Calculated properties

Y₂ZnO₂Cl₄ (P4̄m2)
functional: r2SCAN+rVV10
magnetic moment per atom: 0.0 μ_B/atom

Pb₃Te₂Se (Imm2)
functional: r2SCAN+rVV10
mass density: 8.13 g/cm³
ΔE vs. competing phases: 14 meV/atom
E_coh: 3.37 eV per atom